According to GGA-PBEsol, substitutional iron on the magnesium site (FeMg) in magnesium acetylide (MgC2) (space group P4_2/mnm) (substitution level 1/16) has a net magnetic moment of the simulation cell (spin only) of 2 μB and a largest atomic spin magnetic moment of 1.867 μB. At the HSE06+D3(BJ) level, substitutional cadmium on the indium site (CdIn) (site 2 of 2) in epsilon-indium monoselenide (substitution level 1/16) (remark: doubtful) shows a net magnetic moment of the simulation cell (spin only) of 0.500 μB and a largest atomic spin magnetic moment of 0.065 μB. According to HSE06+D3(BJ), Zr2Pt4S6AsSe5 (space group P3m1) (dopant pair: middle) (remark: doubtful: it includes the strain energy of another functional's geometry) has a pair interaction energy E_int (negative values indicate attraction) of 0.102 eV. According to HSE03, CrPd8 (space group I4/mmm) (remark: not the ground state) has an average DOS within approximately ±0.2 eV of the Fermi level of 0.789 states/eV per atom, a spin polarization near the Fermi level of 67.17 % and a largest atomic spin magnetic moment of 3.619 μB. At the HSE06+D3 level, a 2D sheet of ordered In0.25Ga0.75Te0.5Se0.5 (space group Cm) (2 monolayers) (remark: doubtful) shows a CBM depth below vacuum of 4.52 eV. According to HSE, the (010) face of double perovskite lanthanum cobalt manganite (space group P2_1/c) (8.1 Å thick film) has a calculated band gap of 2.08 eV. According to SevenNet-0 (machine-learned potential), AgPtCu10 (space group I4/mmm) has a bulk elastic modulus of 139 GPa. According to r2SCAN+D3(BJ)-ATM, a neutral S vacancy (site 2 of 8) in Hf2ZrTiS8 (space group P3m1) (36-atom cell) (remark: doubtful) has a net magnetic moment of the simulation cell (spin only) of 0.219 μB and a largest atomic spin magnetic moment of 0.032 μB. At the vdW-DF-cx level, a neutral Br interstitial in Rb2TiBr6 (space group Fm-3m) (36-atom cell) shows a calculated highest occupied to lowest unoccupied eigenvalue gap of 0.000 eV. At the BLYP level, CoNiAu2Sn8 (space group I4/mmm) (remark: doubtful) shows an energy of mixing ΔE_mix (reference states: NiAuSn4 and CoAuSn4, both in space group P4/mmm) of -0.086 meV/atom. According to GGA-PBEsol, Ta substituting for Cu in chalcopyrite CuGaSe2 (space group I-42d) (1 in 8) (remark: doubtful: the moment doesn't fit the electron count, so bands are partly filled on this k-mesh) has a net magnetic moment of the simulation cell (spin only) of 0.663 μB and a largest atomic spin magnetic moment of 0.231 μB. At the AM05 level, the (110) face of Pb7S2Se2Te3 (space group P-1) (8.5 Å thick film) shows a valence band maximum below the vacuum level of 4.66 eV. At the HSE level, substitutional manganese on the antimony site (MnSb) in Y8Sb3Te4S (space group R-3m) (substitution level 1/6) (remark: doubtful: it includes the strain energy of another functional's geometry) shows a substitution energy E_sub of 5.70 eV. According to r2SCAN+SOC, substitutional selenium on the phosphorus site (SeP) (site 3 of 3) in ordered GaP0.875As0.125 (space group Fmm2) (substitution level 1/14) has a calculated largest E_g near the Fermi energy of 1.588 eV and a calculated highest occupied to lowest unoccupied eigenvalue gap of 0.000 eV. At the r²SCAN level, WCo5Pt6 (space group Cmmm) shows a lattice constant a of 3.800 angstrom, a lattice parameter b of 11.42 angstrom, a cell parameter along the c axis of 7.586 angstrom, a volumetric mass density of 16.64 g cm⁻³, an avg. NN distance r_NN of 2.670 angstrom and a minimum atomic pair distance r_min of 2.659 angstrom. At the r2SCAN-L level, Ba2PtCuZn6 (space group R-3m) shows a calculated band gap of 0.00 eV.